{"formula": "SiO2(101) surface in the α-cristobalite phase with a silanol number of 4.9 OH/nm² (single silanols)", "case": "etch step (*O)3SiBr + HF(g) → (*O)3SiF + HBr(g) (HF replacing Br), in-plane cell area of 1.63 nm²", "xc": "RPBE//r2SCAN+rVV10", "remark": "r2SCAN+rVV10 missed its lab check on barriers", "activation energy E_a with respect to the adsorbed reactant state [eV]": 1.63}
{"formula": "ferroelectric orthorhombic hafnium(IV) oxide", "case": "Mg_Hf-V_O complex, charge +1, spin 1/2, on the O site with 3 Hf at a mean 2.10 Å, about C1 symmetry, nucleus: Mg with 6 O at 2.05 to 2.27 Å, part of the defect, 2.24 Å from the atom with the most spin", "xc": "DFT-HSE06", "remark": "this charge is never the stable one; the electron may be partly the host's own; the isotropic part lacks core polarization", "²⁵Mg isotropic hyperfine coupling constant [MHz]": 1.57, "anisotropic ²⁵Mg hyperfine coupling constant b (A∥ = a + 2b) [MHz]": -0.27}